| compound | symmetry | case | theory | me* [m_e] |
|---|---|---|---|---|
| RbInS2 | I-42d, no. 122 | pressurized to 4.5 GPa | LDA | 0.29 |
| Zn2NCl | P3m1, no. 156 | - | r2SCAN+D4 | 0.11 |